* epitaxial Al0.25Ga0.75N constrained to the in-plane lattice of its GaN(0001) substrate, Ga atom (bonded to 3 N at 1.97 to 2.08 Å and 1 Ga at 2.67 Å; 1.8 Å from the defect's centre; 0.9 Å into the GaN from the interface at the Ga face (0001) of GaN) at an N vacancy (charge -1; 1.6 Å into the GaN from the interface at the Ga face (0001) of GaN) in a stack: r²SCAN ΔSCF on HSE06 geometries (remark: atoms' shifts narrowly missed their lab check; one small model of the interface; the alloy is an ordered stand-in) core-level Ga 2p binding-energy shift (relative to the same atom without the defect) -0.85 eV
* amorphous GaZnO_x (Ga/Zn = 5/1), Ga atom (with a share of the trapped electrons; neighbours O at 1.88, 1.92 and 1.95 Å; nearest metal Ga at 2.49 Å; 4.66 Å from the defect) at interstitial H (charge -1; as a hydroxyl; nearest metals Ga at 2.4 Å, Ga at 2.5 Å, Ga at 2.6 Å, Ga at 2.6 Å and Ga at 2.9 Å): HSE06 ΔSCF on r²SCAN geometries (remark: not checked against measurements; a learned potential made the glass; metals trap two of the electrons; includes a lasting rearrangement of the glass; without the cell's charged background, about 0.2 eV higher per unit of positive charge) core-level Ga 2p binding-energy shift (relative to its element's mean in the defect-free film) -0.19 eV
* amorphous multicomponent oxide with In, Ga and Zn cations in a mole ratio of 2:3:1, Ga atom (neighbours O at 1.80, 1.82, 1.90 and 1.92 Å; nearest metal In at 3.00 Å), defect-free quenched configuration #3: r²SCAN ΔSCF (remark: not checked against measurements; a learned potential made the glass) core-level Ga 2p binding-energy shift (relative to its element's mean in the defect-free film) 0.03 eV
* amorphous GaZnO_x (Ga/Zn = 1/2), Ga atom (neighbours O at 1.82, 1.84 and 1.86 Å; H at 1.68 Å; nearest metal Zn at 2.77 Å; 1.68 Å from the defect) at an O vacancy with one H 4.0 Å away (charge -1; as H on metal; the missing O was bonded to 1 Ga and 2 Zn; the metals nearest to the vacant site are Zn at 1.4 Å, Zn at 1.7 Å, Ga at 2.1 Å, Ga at 3.1 Å and Zn at 3.2 Å): LAK ΔSCF on r²SCAN geometries (remark: not checked against measurements; a learned potential made the glass; metals trap two of the electrons, and in HSE06 such forms are almost never as stable as charge +1; without the cell's charged background, about 0.2 eV higher per unit of positive charge) core-level Ga 2p binding-energy shift (relative to its element's mean in the defect-free film) 0.08 eV
* amorphous InGaO_x (In/Ga = 2/1), Ga atom (neighbours O at 1.84, 1.89, 1.99, 2.02, 2.11 and 2.24 Å; nearest metal Ga at 2.90 Å; 2.59 Å from the defect) at interstitial H (charge +1; as a hydroxyl; nearest metals Ga at 2.6 Å, In at 2.7 Å, In at 2.8 Å, In at 2.8 Å and Ga at 3.1 Å): r²SCAN ΔSCF (remark: not checked against measurements; a learned potential made the glass; without the cell's charged background, about 0.2 eV higher per unit of positive charge) core-level Ga 2p binding-energy shift (relative to its element's mean in the defect-free film) 0.17 eV
* amorphous multicomponent oxide with In, Ga and Zn cations in a mole ratio of 1:2:1, Ga atom (neighbours O at 1.80, 1.84 and 1.92 Å; H at 1.59 Å; nearest metal Ga at 2.79 Å; 1.59 Å from the defect) at an O vacancy holding one H (charge -1; as H on metal; the missing O was bonded to 1 In and 2 Ga; nearest metals Ga at 1.9 Å, In at 2.0 Å, Ga at 2.5 Å, Zn at 2.7 Å and In at 3.1 Å): LAK ΔSCF on r²SCAN geometries (remark: not checked against measurements; a learned potential made the glass; metals trap two of the electrons, and in HSE06 such forms are almost never as stable as charge +1; includes a lasting rearrangement of the glass; without the cell's charged background, about 0.2 eV higher per unit of positive charge) core-level Ga 2p binding-energy shift (relative to its element's mean in the defect-free film) 0.14 eV
* amorphous InGaO_x (In/Ga = 1/2), metal with a share of the trapped electrons at interstitial H (charge -1; with two electrons trapped on metals): r²SCAN ΔSCF (remark: not checked against measurements; a learned potential made the glass; without the cell's charged background, about 0.2 eV higher per unit of positive charge; some sites aren't minima in HSE06; most sites include a lasting rearrangement of the glass; most sites are probably less stable than at charge +1) core-level Ga 2p binding-energy shift (relative to its element's mean in the defect-free film, mean over 19 sites where that is Ga) -0.46 eV, core-level Ga 2p binding-energy shift (relative to its element's mean in the defect-free film, lowest of 19 sites where that is Ga) -0.83 eV, core-level Ga 2p binding-energy shift (relative to its element's mean in the defect-free film, highest of 19 sites where that is Ga) -0.01 eV
* a-Ga2O3, Ga atom (neighbours O at 1.89, 1.92, 1.93 and 2.17 Å; H at 1.59 Å; nearest metal Ga at 2.93 Å; 1.59 Å from the defect) at an O vacancy holding one H (charge -1; as H on metal; the missing O was bonded to 3 Ga; nearest metals Ga at 1.4 Å, Ga at 1.5 Å, Ga at 2.6 Å, Ga at 2.8 Å and Ga at 3.4 Å): HSE06 ΔSCF on r²SCAN geometries (remark: not checked against measurements; a learned potential made the glass; the structure isn't a minimum in HSE06; metals trap two of the electrons; without the cell's charged background, about 0.2 eV higher per unit of positive charge) core-level Ga 2p binding-energy shift (relative to its element's mean in the defect-free film) -0.26 eV
* amorphous HfO2 on amorphous InGaZn4O7, Ga atom (bonded to 4 O at 1.85 to 1.87 Å; 3.8 Å from the defect's centre; 1.8 Å into the amorphous InGaZn4O7 from the interface) at an O vacancy with added 2 H (charge +4; 2.0 Å into the amorphous InGaZn4O7 from the interface) in a stack: PBEsol ΔSCF on HSE06 geometries (remark: atoms' shifts narrowly missed their lab check; one small model of the interface; includes a wider rearrangement of the stack; the passivant doesn't stay bonded at the defect) core-level Ga 2p binding-energy shift (relative to the same atom without the defect) 0.90 eV, initial-state part of the Ga 2p shift (relative to the same atom without the defect) 1.00 eV, final-state (screening) part of the Ga 2p shift (relative to the same atom without the defect) -0.10 eV
* amorphous multicomponent oxide with In, Ga and Zn cations in a mole ratio of 1:4:1, Ga atom (with a share of the trapped electrons; neighbours O at 1.83, 1.88 and 1.94 Å; nearest metal Zn at 2.40 Å; 1.74 Å from the defect) at an O vacancy (charge 0; the missing O was bonded to 1 Ga and 2 Zn; nearest metals Zn at 1.5 Å, Ga at 1.7 Å, Zn at 1.9 Å, Ga at 3.2 Å and In at 3.6 Å): HSE06 ΔSCF on r²SCAN geometries (remark: not checked against measurements; a learned potential made the glass; includes a lasting rearrangement of the glass) core-level Ga 2p binding-energy shift (relative to its element's mean in the defect-free film) -0.55 eV
* slab of GaN with Si3N4-covered polar faces, Ga atom (bonded to 4 N at 1.84 to 2.03 Å; 1.8 Å from the defect's centre; 1.3 Å into the GaN from the interface at the N face (000-1) of GaN) at an N dangling bond (backed by three Ga) (charge -1; 0.8 Å into the GaN from the interface at the N face (000-1) of GaN) in a stack: HSE06 ΔSCF (remark: atoms' shifts narrowly missed their lab check; one small model of the interface) core-level Ga 2p binding-energy shift (relative to the same atom without the defect) -1.02 eV
* amorphous In-Ga-Zn oxide (In:Ga:Zn = 1:1:2), Ga atom (neighbours O at 1.82, 1.83, 1.84 and 1.98 Å; nearest metal Ga at 2.78 Å; 1.79 Å from the defect) at an O vacancy (charge +2; the missing O was bonded to 1 In and 2 Ga; nearest metals Ga at 1.8 Å, In at 2.4 Å, Ga at 2.7 Å, Ga at 3.2 Å and In at 3.6 Å): LAK ΔSCF on r²SCAN geometries (remark: not checked against measurements; a learned potential made the glass; without the cell's charged background, about 0.2 eV higher per unit of positive charge) core-level Ga 2p binding-energy shift (relative to its element's mean in the defect-free film) 0.62 eV
* amorphous multicomponent oxide with In, Ga and Zn cations in a mole ratio of 1:3:2, Ga atom (neighbours O at 1.85, 1.86, 1.88, 1.89 and 2.33 Å; nearest metal Ga at 2.89 Å), defect-free quenched configuration #8: HSE06 ΔSCF on r²SCAN geometries (remark: not checked against measurements; a learned potential made the glass) core-level Ga 2p binding-energy shift (relative to its element's mean in the defect-free film) -0.07 eV
* zinc-blende GaAs [F-43m], Ga on As's site next to a vacancy of As, charge -1, atom: Ga with 3 As at 2.39 to 2.40 Å, 2.9 Å from the defect: r²SCAN ΔSCF (remark: such values missed their lab check, which had only other elements; one k-point can split like atoms by about 0.3 eV; less sure, as charge may have moved towards the hole) core-level Ga 2p binding-energy shift (relative to the perfect crystal) 0.32 eV, final-state (screening) part of the Ga 2p shift (relative to the perfect crystal) -0.10 eV
* amorphous In-Ga oxide (In:Ga = 1:1), Ga atom (neighbours O at 1.79, 1.83, 1.85 and 1.89 Å; nearest metal In at 2.87 Å), defect-free, quenched sample 5: r²SCAN ΔSCF (remark: not checked against measurements; a learned potential made the glass) core-level Ga 2p binding-energy shift (relative to its element's mean in the defect-free film) -0.36 eV
* Al2O3 on (0001) GaN, Ga atom (bonded to 1 H at 1.66 Å and 3 N at 1.92 to 1.94 Å; bonded to the added H; 0.9 Å into the GaN from the interface at the Ga face (0001) of GaN) at an O vacancy with added 2 H (charge +2; 0.9 Å into the amorphous Al2O3 from the interface at the Ga face (0001) of GaN) in a stack: PBEsol ΔSCF on HSE06 geometries (remark: atoms' shifts narrowly missed their lab check; one small model of the interface; the glass has partly ordered) core-level Ga 2p binding-energy shift (relative to the mean line inside the GaN without the defect) 0.76 eV, initial-state part of the Ga 2p shift (relative to the mean line inside the GaN without the defect) 0.80 eV, final-state (screening) part of the Ga 2p shift (relative to the mean line inside the GaN without the defect) -0.04 eV